An O atom (neighbours Zn at 2.02 Å (which has 3 O), Zn at 2.11 Å (4 O), In at 2.20 Å (5 O), In at 2.22 Å (5 O); 3.0 Å from the defect) at an O vacancy holding one H (charge +1; as H on metal; the missing O was bonded to 4 Zn; nearest metals Zn at 1.9 Å, Zn at 2.0 Å, Zn at 2.2 Å, Zn at 2.3 Å and Zn at 2.7 Å) in amorphous InZnO_x (In/Zn = 1/5) was studied in LAK ΔSCF on r2SCAN geometries (remark: not checked against measurements; a learned potential made the glass; without the cell's charged background, about 0.2 eV higher per unit of positive charge), where its ΔBE(O 1s) relative to the O mean in the defect-free film equals 0.23 eV.
A Zn atom (bonded to 4 O; 3.47 Å from the defect) at an O vacancy holding two H (charge 0; as two H on metals; the missing O was bonded to 3 In and 1 Zn; nearest metals In at 2.0 Å, Zn at 2.3 Å, In at 2.5 Å, In at 2.5 Å and Zn at 2.6 Å) in amorphous In-Ga-Zn oxide (In:Ga:Zn = 2:1:3) was studied in DFT-r2SCAN (remark: not checked against measurements; a learned potential made the glass; with the core hole its sign may differ), where its Zn 1s binding energy shift in the initial-state approximation, relative to the Zn mean in the pristine film equals 0.47 eV and its change in the atom's initial-state Zn 1s binding energy on introducing the defect equals 0.04 eV.
Within ωB97X-D3(BJ), the gas-phase oxygen transfer Ir(C2H4)(acac) + N2O → IrO(C2H4)(acac) + N2 (acac: acetylacetonate) is found to have a Δ‡S at 298 K and 1 bar (triplet path, vs. separated reactants) of -146.0 J/(mol K) and a ΔZPE‡ relative to separated reactants (triplet path) of -5.2 kJ/mol.
A Ga atom (neighbours O at 1.84, 1.86, 1.90 and 1.93 Å; nearest metal Ga at 2.84 Å; 2.55 Å from the defect) at an O vacancy (charge +2; the missing O was bonded to 3 Ga; nearest metals Ga at 2.3 Å, Ga at 2.3 Å, Ga at 2.5 Å, Ga at 3.1 Å and Ga at 3.1 Å) in Ga₂O₃ (amorphous) was studied in LAK on r2SCAN geometries (remark: such values missed their lab check; a learned potential made the glass), where its C_Q(⁷¹Ga) equals 28.6 MHz and its quadrupolar asymmetry equals 0.49.
Within r2SCAN on HSE06 geometries, the point defect Bi_Si in quartz (SiO₂) (space group P3₂21) (charge 0, spin 1/2, about C1 symmetry, nucleus: O with 1 Si at 1.62 Å and 1 Bi at 2.11 Å, with the most spin) is found to have a spin-up minus spin-down electron count in the atom's Voronoi cell of 0.291 electrons.
gaseous NH3 (name: ammonia) was studied in binary-encounter-Bethe (BEB) theory on G0W0 levels//ωB97X-D3(BJ) (remark: not checked against measurements), where its electron impact energy at maximum σ_ion equals 80 eV.
Within r2SCAN+rVV10, an O atom (in a molecule with no bond to the surface; bonded to P; accepting 2 H bonds from O) of intact adsorbed BuPO3H2 on hydroxyl-terminated α-Al₂O₃(0001) at a bridging OH coverage of 15.3 nm⁻² (θ = 0.73 nm⁻²) is found to have an O-P bond distance of 1.50 Å, a minimum H-to-acceptor distance in H-bonds accepted from oxygen donors of 1.90 Å and a z − z(top heavy atom of the adsorbate-free surface) of 2.3 Å.
the aqueous-phase hydrolysis of the Si-O linkage by H₃O⁺ in the Si(CH₃)(OH)₂-OSiH₃ cluster representing a low-κ organosilicate dielectric (associative pathway, 6 additional explicit waters, etchant concentration 1 mol/L) was studied in PBE0-D3(BJ)/SMD//B3LYP-D4 (remark: this method missed its lab check; probably too high, as the hydronium must stay beside the bond), where its ΔG of the reactant complex vs. separated reactants (25 °C) equals 9.3 kJ/mol, its G(TS1) − G(separated reactants) for Si–O bond formation with H transfer at 25 °C equals 75.9 kJ/mol, its relative Gibbs energy of the intermediate adduct (25 °C, separated reactants taken as zero) equals 77.3 kJ/mol, its Gibbs free energy of TS2 (Si–O bond cleavage) relative to the separated reactants at 25 °C equals 79.1 kJ/mol and its Gibbs free energy of the product complex relative to the separated reactants at 25 °C equals 30.4 kJ/mol.